At the SG4 level, the (110) face of Ti4WRu3 (P4/mmm) (10.8 Å thick) shows an electron work function of 4.44 eV. According to DFT (r2SCAN), V3Al2C (P4132) has a formation energy from the elements of -0.49 eV/atom. At the DFT (r2SCAN) level, a neutral Ir vacancy (site 2 of 3) in La2Ir4CuSi3 (P-4m2) (30-atom cell) shows an average outward movement of the atoms coordinating the defect site of -0.058 Å and a max. displacement of host atoms of 0.126 Å. According to rev-vdW-DF2, Zr3S5Te (R3) has an electron band mass of 0.57 m_0.